DFT results

tetragonal EuCa3Zn2 in No. 99 was studied in PBEsol, where its Debye temperature (elastic) equals 235.6 K. tetragonal K2TeBr4I2 in No. 87 was studied in PBEsol, where its Debye temperature (elastic) equals 115.9 K. Within PBEsol, hexagonal SrZnSn in No. 194 is found to have a Debye temperature (elastic) of 260.3 K. Within PBEsol, orthorhombic Ta2TiAl9 in No. 69 is found to have a Debye temperature (elastic) of 557.9 K. orthorhombic VB4 in No. 71 was studied in PBEsol, where its Debye temperature (elastic) equals 1286 K. Within PBEsol, MgCdZn2O4 in I-42m is found to have a Debye temperature (elastic) of 357.9 K. Within HSE06, Ca2PtPd in P4/mmm is found to have a Debye temperature (elastic) of 226.7 K. rhombohedral Zn2BiSbO6 in No. 148 was studied in HISS, where its Debye temperature (elastic) equals 411.6 K.